Relaxed structures from a DFT study of the aqueous equilibrium [WO3(OH)]⁻ + C6H6O ⇌ [WO2(C6H5O)(OH)2]⁻; ligand, in any protonation state: phenolate

They can include metastable forms and fragments. Learned potentials proposed many of the starting structures.

A dissolved species (6 C, 5 H, 4 O and 1 W atoms, charge -1, singlet), relaxed in B3LYP-D4 in a continuum of water:
16
pbc="F F F"
W 2.637 -0.838 -1.578
O 1.329 0.378 -0.877
C 0.178 0.355 -0.15
C -0.311 -0.835 0.409
C -1.493 -0.813 1.154
C -2.191 0.385 1.345
C -1.696 1.568 0.782
C -0.515 1.56 0.036
H 0.24 -1.767 0.257
H -1.869 -1.743 1.588
H -3.115 0.396 1.928
H -2.234 2.509 0.924
H -0.121 2.477 -0.407
O 3.419 -1.739 -0.281
O 1.891 -1.992 -2.681
O 3.85 0.1 -2.448

A dissolved species (6 C, 7 H, 5 O and 1 W atoms, charge -1, singlet), relaxed in B3LYP-D4 in a continuum of water:
19
pbc="F F F"
W 2.013 1.58 0.959
O 1.375 -0.002 -0.044
C 0.198 -0.509 -0.465
C 0.091 -1.899 -0.658
C -1.106 -2.45 -1.117
C -2.212 -1.632 -1.383
C -2.106 -0.251 -1.186
C -0.912 0.314 -0.729
H 0.957 -2.53 -0.447
H -1.177 -3.531 -1.266
H -3.148 -2.068 -1.74
H -2.962 0.398 -1.389
H -0.828 1.392 -0.574
O 0.567 1.027 2.225
O 1.671 2.75 -0.299
O 3.684 1.063 0.892
O 2.341 2.837 2.424
H -0.007 0.304 1.931
H 1.562 3.207 2.866

A dissolved species (6 C, 9 H, 6 O and 1 W atoms, charge -1, singlet), relaxed in B3LYP-D4 in a continuum of water:
22
pbc="F F F"
W 1.052 -0.134 -2.316
O 1.094 0.637 -0.498
C 0.527 0.39 0.699
C -0.472 1.25 1.188
C -1.053 1.005 2.434
C -0.651 -0.095 3.203
C 0.344 -0.949 2.716
C 0.934 -0.714 1.47
H -0.778 2.106 0.582
H -1.829 1.679 2.807
H -1.11 -0.283 4.177
H 0.667 -1.808 3.309
H 1.716 -1.373 1.086
O 2.588 -0.966 -2.274
O 0.269 -0.924 -3.928
O -0.214 -1.499 -1.475
O 1.399 1.396 -3.125
O -1.203 0.996 -2.234
H -0.181 -1.768 -3.773
H -0.253 -1.528 -0.507
H -1.124 1.945 -2.045
H -1.721 0.637 -1.496

A dissolved species (6 C, 7 H, 5 O and 1 W atoms, charge -1, singlet), relaxed in B3LYP-D4 in a continuum of water:
19
pbc="F F F"
W 0.273 2.534 0.599
O -0.489 0.738 0.48
C -0.14 -0.389 -0.193
C 1.182 -0.861 -0.181
C 1.506 -2.035 -0.867
C 0.523 -2.747 -1.563
C -0.794 -2.273 -1.569
C -1.131 -1.1 -0.888
H 1.943 -0.302 0.369
H 2.538 -2.397 -0.853
H 0.781 -3.664 -2.098
H -1.571 -2.82 -2.11
H -2.156 -0.722 -0.888
O 1.176 2.544 -0.91
O 1.484 2.873 1.843
O -1.075 2.081 2.687
O -0.875 3.873 0.452
H -1.202 2.893 3.205
H -1.973 1.774 2.484

A dissolved species (6 C, 5 H, 4 O and 1 W atoms, charge -1, singlet), relaxed in B3LYP-D4 in a continuum of water:
16
pbc="F F F"
W 2 -2.238 1.089
O 0.592 -0.94 1.192
C -0.078 -0.056 0.403
C 0.21 0.073 -0.964
C -0.504 0.994 -1.735
C -1.501 1.787 -1.155
C -1.781 1.652 0.211
C -1.075 0.734 0.993
H 0.991 -0.549 -1.409
H -0.277 1.091 -2.8
H -2.056 2.506 -1.762
H -2.557 2.266 0.674
H -1.285 0.621 2.059
O 3.496 -1.495 0.529
O 2.249 -2.911 2.699
O 1.577 -3.536 -0.025

A dissolved species (6 C, 7 H, 5 O and 1 W atoms, charge -1, singlet), relaxed in B3LYP-D4 in a continuum of water:
19
pbc="F F F"
W 0.125 -2.288 -0.94
O 0.495 -0.822 0.359
C 0.089 0.458 0.475
C -0.973 0.992 -0.281
C -1.352 2.327 -0.108
C -0.688 3.147 0.81
C 0.369 2.615 1.562
C 0.756 1.285 1.4
H -1.499 0.359 -0.997
H -2.178 2.727 -0.701
H -0.988 4.189 0.939
H 0.898 3.244 2.284
H 1.579 0.864 1.983
O 0.41 -1.29 -2.348
O 1.591 -3.05 0.176
O 0.179 -4.039 -1.829
O -1.592 -2.388 -0.625
H 1.753 -3.995 0.036
H 1.027 -4.335 -2.195

A dissolved species (6 C, 5 H, 4 O and 1 W atoms, charge -1, singlet), relaxed in B3LYP-D4 in a continuum of water:
16
pbc="F F F"
W 1.842 -1.175 2.324
O 1.018 -1.131 0.592
C 0.17 -0.357 -0.139
C 0.002 -0.658 -1.499
C -0.864 0.116 -2.275
C -1.565 1.187 -1.706
C -1.393 1.479 -0.349
C -0.529 0.713 0.439
H 0.554 -1.495 -1.932
H -0.991 -0.121 -3.334
H -2.241 1.789 -2.318
H -1.935 2.312 0.107
H -0.393 0.935 1.5
O 0.631 -1.269 3.6
O 2.881 -2.598 2.402
O 2.812 0.272 2.588

A dissolved species with 12 outer waters (6 C, 31 H, 17 O and 1 W atoms, charge -1, singlet), relaxed in B3LYP-D4 in a continuum of water:
55
pbc="F F F"
W 1.33 0.024 1.623
O 0.885 -1.061 -0.006
C -0.069 -0.982 -0.961
C -0.289 -2.1 -1.785
C -1.262 -2.051 -2.786
C -2.029 -0.895 -2.978
C -1.81 0.216 -2.156
C -0.837 0.18 -1.153
H 0.306 -3.002 -1.623
H -1.423 -2.927 -3.419
H -2.791 -0.862 -3.76
H -2.402 1.125 -2.292
H -0.674 1.047 -0.515
O -0.567 -0.343 2.041
O 1.853 1.419 0.671
O 2.677 -1.003 2.013
O 1.262 0.919 3.344
H -1.055 -1.071 1.576
H 0.492 1.475 3.544
O 3.273 0.88 -1.662
H 2.793 1.097 -0.83
H 3.281 -0.102 -1.672
O -4.135 -1.561 2.748
H -4.943 -2.057 2.949
H -4.428 -0.704 2.337
O 0.801 3.437 -0.932
H 1.165 2.779 -0.299
H 0.896 2.988 -1.802
O -1.838 3.504 -0.278
H -2.314 3.087 -1.012
H -0.883 3.483 -0.552
O -4.659 0.839 1.619
H -4.801 0.746 0.665
H -3.758 1.256 1.708
O -2.105 -2.374 1.093
H -2.363 -2.262 0.165
H -2.913 -2.17 1.622
O 5.529 -1.875 0.264
H 4.703 -1.976 -0.264
H 6.192 -2.404 -0.204
O -1.971 -0.737 4.415
H -2.785 -1.056 3.974
H -1.372 -0.549 3.659
O 1.217 1.854 -3.233
H 1.978 1.436 -2.76
H 0.484 1.23 -3.112
O 3.202 -1.889 -1.223
H 2.996 -2.56 -1.891
H 2.365 -1.742 -0.724
O -2.201 1.905 1.951
H -2.005 2.441 1.146
H -1.585 1.137 1.929
O 5.809 0.883 -0.298
H 4.986 0.998 -0.816
H 5.792 -0.07 -0.06

A dissolved species with 12 outer waters (6 C, 31 H, 17 O and 1 W atoms, charge -1, singlet), relaxed in B3LYP-D4 in a continuum of water:
55
pbc="F F F"
W 0.267 0.147 0.326
O -0.685 -1.398 -0.454
C -1.686 -1.644 -1.314
C -1.899 -2.969 -1.738
C -2.914 -3.257 -2.652
C -3.736 -2.238 -3.149
C -3.533 -0.923 -2.717
C -2.518 -0.619 -1.805
H -1.256 -3.759 -1.342
H -3.064 -4.29 -2.978
H -4.531 -2.468 -3.862
H -4.172 -0.118 -3.091
H -2.363 0.405 -1.465
O -1.364 0.346 1.402
O 0.481 0.895 -1.264
O 1.633 -0.843 0.826
O 0.841 1.7 1.319
H -2.105 -0.298 1.297
H 0.361 2.568 1.215
O -2.128 2.534 2.863
H -1.522 2.592 3.638
H -1.859 1.708 2.392
O 0.214 -0.183 -3.763
H 0.306 0.239 -2.875
H -0.741 -0.325 -3.858
O -3.558 -1.329 1.265
H -3.843 -1.314 0.337
H -4.284 -0.909 1.751
O -0.313 2.772 4.989
H -0.614 2.345 5.805
H 0.459 2.23 4.686
O -1.246 3.094 -1.581
H -0.673 2.295 -1.546
H -2.144 2.746 -1.69
O 1.633 1.221 3.89
H 1.361 1.374 2.954
H 2.616 1.255 3.87
O 4.421 1.209 3.548
H 4.842 0.487 4.038
H 4.414 0.908 2.604
O 2.953 -2.469 -1.045
H 2.365 -2.515 -1.837
H 2.458 -1.925 -0.396
O -0.629 3.941 1.012
H -0.961 3.708 0.114
H -1.289 3.57 1.646
O 4.124 0.516 0.929
H 3.244 0.087 0.899
H 4.666 -0.015 0.301
O 1.268 -2.664 -3.233
H 0.508 -3.189 -2.937
H 0.882 -1.777 -3.446
O 5.334 -1.144 -0.968
H 5.492 -0.669 -1.798
H 4.488 -1.642 -1.113

A dissolved species with 12 outer waters (6 C, 33 H, 18 O and 1 W atoms, charge -1, singlet), relaxed in B3LYP-D4 in a continuum of water:
58
pbc="F F F"
W 0.513 -0.559 -0.181
O 0.842 -0.184 1.756
C 0.4 -0.79 2.885
C -0.552 -0.145 3.691
C -1.004 -0.763 4.862
C -0.515 -2.02 5.235
C 0.434 -2.659 4.426
C 0.891 -2.053 3.254
H -0.927 0.835 3.391
H -1.744 -0.256 5.486
H -0.87 -2.5 6.15
H 0.822 -3.64 4.71
H 1.627 -2.546 2.616
O 1.406 -2.059 -0.24
O -0.408 -0.711 -1.875
O -1.288 -1.317 0.567
O 1.688 0.648 -0.701
O -0.832 1.375 0.122
H -1.039 -1.459 -2.047
H -1.472 -1.129 1.5
H -0.371 2.248 0.138
H -1.656 1.506 -0.404
O -1.674 -3.932 0.076
H -2.443 -4.241 0.578
H -1.54 -2.981 0.345
O 4.659 -0.16 -2.36
H 5.507 -0.493 -2.688
H 4.71 0.817 -2.486
O 1.786 2.392 2.365
H 1.367 2.962 1.689
H 1.469 1.492 2.141
O -2.253 -2.67 -2.373
H -2.052 -3.299 -1.645
H -2.948 -2.105 -1.974
O -1.384 1.288 -3.454
H -0.95 0.569 -2.932
H -2.087 1.594 -2.844
O 0.979 -4.735 0.437
H 0.004 -4.64 0.376
H 1.279 -3.829 0.215
O 0.46 3.197 -3.983
H -0.003 4.048 -4.005
H -0.246 2.523 -3.789
O 2.131 3.053 -1.824
H 1.981 2.144 -1.456
H 1.541 3.112 -2.618
O 4.698 2.61 -2.649
H 4.765 2.856 -3.584
H 3.77 2.842 -2.389
O -3.152 1.682 -1.328
H -3.494 0.78 -1.097
H -3.802 2.318 -0.994
O 0.525 3.763 0.244
H 0.066 4.614 0.176
H 1.124 3.698 -0.542
O -3.616 -0.888 -0.691
H -2.777 -1.037 -0.166
H -4.344 -1.164 -0.115

A dissolved species with 12 outer waters (6 C, 33 H, 18 O and 1 W atoms, charge -1, singlet), relaxed in B3LYP-D4 in a continuum of water:
58
pbc="F F F"
W 1.104 -0.453 0.18
O 1.156 0.811 1.678
C 0.767 0.828 2.966
C -0.206 1.752 3.385
C -0.596 1.792 4.726
C -0.025 0.918 5.659
C 0.944 -0.001 5.238
C 1.34 -0.053 3.9
H -0.643 2.43 2.65
H -1.353 2.514 5.044
H -0.333 0.953 6.707
H 1.396 -0.687 5.959
H 2.092 -0.769 3.562
O 2.481 -1.427 0.638
O 0.365 -1.557 -1.236
O -0.336 -1.304 1.334
O 1.807 0.723 -0.973
O -0.82 1.002 -0.293
H -0.433 -2.131 -1.127
H -0.443 -2.276 1.235
H -0.531 1.937 -0.132
H -1.564 0.825 0.328
O -1.885 -3.125 -1.307
H -1.821 -3.348 -2.266
H -2.586 -2.428 -1.234
O 1.537 0.595 -5.1
H 2.47 0.348 -5.019
H 1.38 1.253 -4.376
O -0.243 -1.102 -3.835
H 0.431 -0.596 -4.346
H 0.128 -1.219 -2.926
O 2.87 2.905 0.197
H 2.557 2.12 -0.32
H 3.399 3.424 -0.427
O -2.667 -0.14 1.366
H -2.923 0.208 2.232
H -1.809 -0.65 1.495
O -3.663 -1.053 -1.098
H -3.205 -0.442 -1.721
H -3.438 -0.707 -0.208
O -2.107 0.66 -2.708
H -1.609 0.848 -1.879
H -1.512 0.054 -3.205
O -0.739 -4.062 0.972
H -1.226 -3.868 0.136
H -1.407 -4.412 1.58
O 0.876 2.242 -3.013
H 1.178 1.701 -2.238
H -0.089 2.143 -3.014
O 0.098 3.544 0.138
H -0.046 4.077 -0.658
H 1.074 3.44 0.194
O -1.582 -3.459 -4.045
H -1.032 -2.64 -4.115
H -0.994 -4.183 -4.307
O 4.496 0.663 1.387
H 3.9 -0.076 1.16
H 4.015 1.455 1.081
